surface reaction SiCl3CH3(ads) → SiCl2CH3(ads) + Cl(ads) on C49-TiSi2(021) with Si termination (lattice parameters a < c < b) by RPBE//rev-vdW-DF2 → apparent activation barrier, referenced to the gas-phase reactant 1.46 eV
low-density a-InGaZnO4 model with ρ = 4.75 g·cm⁻³, O atom (bonded to 1 In, 1 Ga and 1 Zn; to 1 In, 1 Ga and 2 Zn without the defect; 3.20 Å from the defect) at interstitial H (charge -1; as a hydroxyl; nearest metals In at 2.5 Å, Zn at 2.6 Å, In at 2.8 Å, Zn at 2.8 Å and Zn at 2.8 Å) by r2SCAN (remark: not checked against measurements; a learned potential made the glass; metals trap two of the electrons, and in HSE06 such forms are almost never as stable as charge +1; includes a lasting rearrangement of the glass; without the cell's charged background, about 0.2 eV higher per unit of positive charge; with the core hole its sign may differ) → initial-state O 1s core-level binding energy shift relative to the O average in the defect-free film 0.02 eV, initial-state O 1s core-level shift (CLS) from the same atom's binding energy in the pristine structure -0.26 eV
interstitial hydrogen in amorphous indium gallium zinc oxide (In:Ga:Zn = 4:1:1), q = +1, O–H group with O–In = 2.12, 2.20, 2.38 Å and H···O = 1.95 Å to the next O by r2SCAN (remark: a learned potential made the glass; this method's wavenumbers just missed their lab check) → O-H stretching vibration wavenumber without anharmonic correction 3368 cm^-1, d(O–H) 0.984 Å, q_Bader(H) 0.62 e
OH-covered amorphous SiO2 (4.1 nm⁻²), etch step (*O)SiF3 + HF(g) → *OH + SiF4(g) (HF breaking the last Si-O back bond, with a neighbouring group of the surface as the proton's relay; once the site has reacted with 1 HF), one Si at the site coordinated before the step to F at 1.56, 1.57 and 1.57 Å and O at 1.59 Å, 1.45 nm² simulation cell by ωB97M-V//r2SCAN+rVV10 with a CCSD(T) cluster correction (remark: r2SCAN+rVV10 missed its lab check on barriers; a higher saddle may lie on the way; a lower path may exist; one patch of a glass that a learned potential made; one site of one small amorphous model; the saddle covers only a later part of the step; the saddle covers only part of the step; the surface is metastable, as it has a lower form) → E_TS − E_products(ads) 2.23 eV
gaseous Fe(acnac)3, acnac: 4-methylamino-3-penten-2-onato by PBE0-D3(BJ) (remark: a ground state's spin is unsure) → d_min(Fe-N), central atom to ligand 1.945 Å, maximum Fe-N distance between the central atom and its ligands 1.988 Å, d_min(Fe-O), central atom to ligand 1.894 Å, maximum Fe-O distance between the central atom and its ligands 1.904 Å, q_IAO of the central Fe 1.28 e, QTAIM charge on the central Fe 1.58 e
gaseous SnF4(AsH3), name: (arsine)tetrafluorotin by binary-encounter-Bethe (BEB) theory on Hartree-Fock orbitals with an ωB97M-V threshold (remark: not checked against measurements) → total ionization cross section at an incident electron energy of 12 eV 0.0255 Å², total ionization cross section at an incident electron energy of 15 eV 0.315 Å², total ionization cross section at an incident electron energy of 20 eV 1.82 Å², total ionization cross section at an incident electron energy of 30 eV 5.34 Å², total ionization cross section at an incident electron energy of 50 eV 8.81 Å², total ionization cross section at an incident electron energy of 70 eV 10.1 Å²
a-InGaZnO (In:Ga:Zn = 3:2:1), O atom (bonded to 2 In and 1 Ga at 1.83 to 2.11 Å), quenched sample no. 2, free of defects by LAK on r2SCAN geometries (remark: such values missed their lab check; a learned potential made the glass) → ¹⁷O NMR quadrupolar coupling parameter C_Q 4.93 MHz
free-standing (101) slab of polar orthorhombic (Pca21) HfO2 with 6 cation layers, c-axis polarization, per 36 Å² cell: 1 extra F⁻ on the positive side, 1 F in place of O on the negative side by one-shot HSE06 on r2SCAN+rVV10 orbitals and geometries (remark: not checked against measurements; the k-mesh can miss a band edge) → IE (positive polar face) 7.87 eV, ionisation energy at the polarisation's negative face 8.28 eV, electron affinity χ of the positively poled surface 2.39 eV, electron affinity E_vac − E_C on the side with negative bound polarization charge 2.80 eV, calculated bandgap energy (counting any surface states) 5.47 eV
wurtzite AlN (P63mc), O on N's site next to a vacancy of Al, charge -2 by r2SCAN → ⟨q_Bader⟩ over 3 Al atoms at 2.3 Å from the defect centre 2.42 e, ⟨q_Bader⟩ over 2 N atoms at 2.7 Å from the defect centre -2.32 e, Bader charge on a single N atom at 2.8 Å from the defect centre -2.34 e, Bader charge on a single N atom at 3.2 Å from the defect centre -2.40 e, ⟨q_Bader⟩ over 2 Al atoms at 3.2 Å from the defect centre 2.39 e, ⟨q_Bader⟩ over 2 Al atoms at 3.3 Å from the defect centre 2.40 e
the reaction AlHCl2* → AlHCl* + Cl* on Al-terminated Al3Ta(110) by r2SCAN+rVV10//rev-vdW-DF2 (remark: this method puts whole depositions too far uphill) → reaction energy with each species adsorbed separately 0.65 eV
Ti2AlN (P63/mmc), Mo migration by the interstitial mechanism by r2SCAN → magnetic moment of Mo at the transition state 0.0 Bohr magnetons, relaxation volume at the saddle point 14.1 Å^3, closest Mo-Al contact in the saddle-point configuration 2.42 Å, closest Mo-Ti contact in the saddle-point configuration 2.51 Å
RuAl (Pm-3m), interstitial B, most stable site, B next to 2 Al and 4 Ru, B taken from B2H6 with release of H2 by PBEsol on rescaled r2SCAN geometries (remark: not checked against measurements) → solution energy E_sol excluding zero-point energy 0.98 eV, solution energy with zero-point vibrational energy (ZPVE) evaluated at the r2SCAN level 0.67 eV
the Σ17 (223)[1-10] symmetric tilt grain boundary in fluorite NiSi2 by r2SCAN + Landauer transport (remark: this method missed its lab check on pure metals' clean boundaries; a lower structure may exist; may depend on the cell's size) → specific resistance 3.84 fΩ m², ⟨R⟩, average electron reflection probability 68.5 %, area-normalized Landauer conductance 0.1786 ×10¹⁵ S/m²
clean strained-Si (001) surface (2×1, −1.5% in-plane strain), reaction As (adatom) + Si (top layer) → As (top layer) + Si (adatom) (incorporation of an adatom), in-plane supercell area 2.29 nm² by rev-vdW-DF2//r2SCAN+rVV10 (remark: not checked against measurements) → incorporation energy (negative if favorable) -0.39 eV
Ru (0001), bare, (benzene)(1,3-cyclohexadiene)ruthenium adsorbed, in-plane cell area 1.01 nm² by RPBE//r2SCAN+rVV10 (remark: not checked against measurements; crowded by its periodic images; the adsorbed molecule has a nearly broken bond) → molecular ΔE_ads (negative for binding) -0.20 eV
amorphous Si3N4 with 4.3 NH2 and 4.3 NH per nm², reaction N-H* + Ti(NMe2)4 → N-Ti(NMe2)3* + HNMe2 (Ti(NMe2)4 = tetrakis(dimethylamido)titanium), 1.16 nm² cell by r2SCAN+rVV10 (remark: one patch of a glass that a learned potential made; the slab has a lower form) → d_TS(H–N) of the bond formed in the reaction 1.30 Å, d_TS(Ti–N) of the bond formed in the reaction 2.30 Å, d_TS(N–H) of the bond cleaved in the reaction 1.28 Å, d_TS(Ti–N) of the bond cleaved in the reaction 2.14 Å, lower bound on the imaginary frequency of the transition state 1083 cm^-1, ZPE correction to E_TS (reference: separated reactants) -0.03 eV